Calculated properties

MACE-MPA-0 (machine-learned potential) gives Fe₄Ni₅ (I4/mmm) (remark: without LO-TO splitting) a maximum zone-center phonon frequency (no LO-TO splitting) of 253 1/cm.
mBJ gives BiSbOS₂ (Cmc2₁) an electron effective mass m* of 0.46 m₀.
PBEsol+SOC predicts that vanadium at the selenium position (site 1 of 2) in epsilon-InSe (1 in 16) (remark: doubtful: the moment doesn't fit the electron count, so bands are partly filled on this k-mesh) has a net spin magnetic moment per cell of 3.981 Bohr magnetons, a largest local magnetic moment (spin contribution) of 2.803 Bohr magnetons and a largest magnitude of the atomic orbital moment μL of 0.066 Bohr magnetons.
MACE-MPA-0 (machine-learned potential) gives a neutral Pt vacancy (next to 2 Ni and 7 Y) in Y3Pt2Ni (P21/m) (24-atom cell, from the pure elements) a formation energy of 2.9 eV.
PET-OMAD-S (machine-learned potential) predicts that SrCaNH (Imma) has a cell volume per atom of 17 Å³ per atom.
DFT-PBEsol predicts that Au substituting for Cu in CuIn5 (I4/mcm) (1 in 4) has an energy of substitution of -0.6 eV.
r2SCAN+D3(BJ) predicts that MgI2 (P3m1) has a unit-cell parameter a of 4.154 Å and a c lattice constant of 20.72 Å.
r2SCAN+SOC gives Ta₃W₂Mo₂P₇ (P3m1) a density of states N(E) averaged over approximately EF ± 0.4 eV of 0.338 states/eV per atom.